Calculated properties

Task: estimate the BEEF-vdW result for S replacing Se (site 3 of 6) in monoclinic Hf2Se3 (Cc) (substitution level 1/24).
Answer: mean density of states in a window of roughly ±0.4 eV centred on E_F 0.439 states/eV per atom

Q: What does DFT-r2SCAN give for the (101) surface of ScV2Ga4 (I4/mmm) (12.0 Å film)?
A: The mean density of states in a window of roughly ±0.2 eV centred on E_F is 0.697 states/eV per atom.